DFT results

## K2SnHfSe4 (P2/m, No. 10)
r2SCAN+SOC results
formation energy: -1.27 eV per atom

## CaNi3Zn2 (P6/mmm)
HSE06 results
remark: doubtful: it includes the strain energy of another functional's geometry
formation energy: -0.21 eV per atom